Computed values

Compound  System  Functional  Remark  Mean static k value at fixed strain  Smallest principal component of the clamped static dielectric tensor  Intermediate principal clamped static permittivity ε^S  Maximum principal value of the clamped static dielectric tensor (constant strain)
t-phase HfO2 (P42/nmc) doped with 6.25% Y (cation-site basis) and 3.12% H (anion-site basis)  σ = 0, single SQS configuration, Hf30Y2O62H2  GGA-PBEsol  the same calculation in r2SCAN+rVV10 missed its lab check; linear only in small fields  69.9  19.8  82.6  107.2